Calculated properties

Fe<sub>3</sub>Pt<sub>4</sub>Ni<sub>2</sub> (C2/m, monoclinic)
functional: DFT-r2SCAN
lattice parameter along the a axis: 8.288 angstrom
b-axis lattice constant: 3.829 angstrom
lattice constant c: 7.958 angstrom
calculated density: 14.66 g/cm^3
mean nearest-neighbour distance: 2.587 angstrom
angle β between the conventional lattice vectors a and c: 107.2 degrees

WIrRh (P2<sub>1</sub>/m, monoclinic)
functional: DFT-PBEsol
remark: without LO-TO splitting
highest-frequency Γ mode without LO–TO splitting: 240 cm⁻¹

Pd<sub>3</sub>S<sub>2</sub>(10-11) surface (R32, rhombohedral), 4.4 Å film
functional: DFT-PBEsol
electronic density of states near the Fermi level (within about 0.2 eV): 0.497 states/eV per atom

Ta3NbC2N2 (P-6m2)
functional: PBEsol+DMFT
largest paramagnetic-state d-shell local moment at long times: 0.054 Bohr magnetons
largest unscreened (instantaneous) d-shell local moment: 1.655 Bohr magnetons
quasiparticle mass enhancement 1/Z: 1.018

KCu<sub>2</sub>TaSe<sub>4</sub> (Pm, monoclinic), neutral potassium vacancy defect, 32-atom cell
functional: DFT-HSE06
calculated width of the largest electronic gap close to E<sub>F</sub>: 2.526 eV
calculated HOMO-LUMO gap: 0.000 eV

ScHfAg(010) surface (Pnma, orthorhombic), 9.5 Å film
functional: DFT-PBEsol
vacuum work function: 3.39 eV

Sr3In2Sn2 (Immm)
functional: PET-MAD-S 1.6 (machine-learned potential)
Hill shear modulus: 22.27 GPa
modulus of elasticity (Hill average): 55.07 GPa
Poisson's ratio (Hill): 0.236
v<sub>L</sub> (polycrystal): 3.557 km s⁻¹
transverse sound velocity v<sub>t</sub> of the polycrystalline aggregate: 2.090 km s⁻¹
Θ<sub>D</sub> (elastic): 213.0 K

Ta<sub>2</sub>V<sub>3</sub>Sn (P6<sub>3</sub>/mmc, hexagonal)
functional: r2SCAN+D3(BJ)-ATM
heat of formation: -0.09 eV atom⁻¹

RuPtGa<sub>2</sub> (P4/mmm, tetragonal)
functional: DFT (LDA)
electronic density of states near the Fermi level (within about 0.4 eV): 0.317 states/eV per atom

Pd<sub>2</sub>Au<sub>2</sub>Bi(100) surface (P4/mbm, tetragonal), 10.8 Å film
functional: DFT-PBEsol
electronic density of states near the Fermi level (within about 0.2 eV): 0.479 states/eV per atom

InGa<sub>4</sub>As<sub>5</sub>(010) surface (Cm, monoclinic), 4.1 Å film
functional: DFT-HSE06
calculated smallest direct gap: 2.391 eV
expt.: Ga0.8In0.2As (alloy, F-43m): band gap = 1.13 eV (film, 300 K, direct; epitaxial single crystal on (100) GaAs, n = 1e17-1e18 cm-3, electroreflectance)

MgAu<sub>14</sub>Cu (P4/mmm, tetragonal), zinc atom occupying a gold lattice site (site 4 of 5), 1 in 28
functional: DFT-PBEsol
substitutional energy: -0.27 eV

Cd2Zn3SSe4 (C2), Li substituting for Zn (next to 1 S and 3 Se), 1 in 9
functional: DFT-r2SCAN
substitutional energy: 0.37 eV

SrCa<sub>2</sub>Au(010) surface (Pnma, orthorhombic), 9.9 Å film
functional: DFT-r2SCAN
mean nearest-neighbour distance: 3.054 angstrom
film thickness (nucleus to nucleus): 8.443 angstrom
minimum distance between any two atoms: 3.002 angstrom

MgTi<sub>5</sub>(11-20) surface (P-6m2, hexagonal), 8.8 Å film
functional: DFT-r2SCAN
calculated band gap: 0.00 eV

Ta<sub>4</sub>Nb<sub>3</sub>V (P4/mmm, tetragonal), molybdenum atom occupying a niobium lattice site (14-fold site), 1 in 12
functional: DFT-HSE06
substitutional energy: -0.37 eV

Sr2ZrGeO6 (Fm-3m), Sb substituting for Ge, 1 in 4
functional: r2SCAN+D3(BJ)-ATM
substitutional energy: 3.99 eV

L12 TiIr<sub>3</sub> (Pm-3m, cubic), nickel atom occupying an iridium lattice site, 1 in 24
functional: HSEsol
electronic density of states near the Fermi level (within about 0.4 eV): 0.497 states/eV per atom

HfNb2TiO8 (Cmm2), (100) surface, 10.1 Å film
functional: DFT-HSE06
remark: doubtful: the cells may differ in a second way, such as a distortion that only some of them made, so their differences needn't come from the stated change
magnetic moment per atom: 0.11 μB per atom

La2Pd6Zn (P-3m1), neutral B interstitial, 27-atom cell, from the pure elements
functional: DFT-PBEsol
ΔE<sub>f</sub>: 1.09 eV

CoGeTe (Pbca, orthorhombic), neutral tellurium antisite on the cobalt site, 24-atom cell
functional: WC
remark: doubtful
total spin magnetic moment of the cell: 0.001 Bohr magnetons
maximum local spin moment: 0.000 Bohr magnetons

SrIrZn<sub>2</sub>(10-10) surface (P6<sub>3</sub>/mmc, hexagonal), 3.7 Å film
functional: DFT-HSE06
remark: doubtful
electronic density of states near the Fermi level (within about 0.2 eV): 0.244 states/eV per atom

Pt<sub>2</sub>CuIn<sub>4</sub> (R-3m, rhombohedral)
functional: DFT-PBEsol
atomic volume: 20.4 Å³/atom

Co<sub>4</sub>Ga<sub>3</sub>Al(110) surface (P4/mmm, tetragonal), 6.0 Å film
functional: DFT-r2SCAN
vacuum work function: 4.90 eV

CoIn2 (I4/mcm)
functional: DFT-PBEsol
electronic density of states near the Fermi level (within about 0.4 eV): 0.714 states/eV per atom

Mo<sub>2</sub>SeTe<sub>3</sub>, neutral molybdenum antisite on the selenium site in a sheet, 36-atom cell
functional: DFT-PBEsol
remark: doubtful
vacuum work function: 4.41 eV

AuO(110) surface (P2<sub>1</sub>/c, monoclinic), 7.8 Å film
functional: DFT-PBEsol
E<sub>surf</sub>: 1.04 J/m²

Nb<sub>3</sub>WSi<sub>2</sub>C<sub>6</sub> (P3m1, trigonal), hafnium atom occupying a niobium lattice site (site 1 of 3), 1 in 9
functional: SOGGA
remark: doubtful: the average over energy may be far from the value at the Fermi level itself, and can even change the other way
electronic density of states near the Fermi level (within about 0.4 eV): 0.431 states/eV per atom

Al3N2As (P63mc)
functional: EV93
electronic density of states near the Fermi level (within about 0.4 eV): 0.096 states/eV per atom

RuIr<sub>2</sub>Co<sub>2</sub> (R-3m, rhombohedral)
functional: SevenNet-0 (machine-learned potential)
Hill shear modulus: 62.01 GPa
modulus of elasticity (Hill average): 173.1 GPa
elastic modulus C<sub>11</sub>: 391.4 GPa
elastic modulus C<sub>12</sub>: 237.3 GPa
elastic modulus C<sub>13</sub>: 197.2 GPa
elastic modulus C<sub>33</sub>: 446.5 GPa

Sc4AuSe3 (P2/c), neutral H interstitial, 32-atom cell
functional: r2SCAN+SOC
electronic density of states near the Fermi level (within about 0.4 eV): 0.496 states/eV per atom

Pd3Te4 (R-3m)
functional: PET-OMAD-S (machine-learned potential)
remark: without LO-TO splitting
highest-frequency Γ mode without LO–TO splitting: 212 cm⁻¹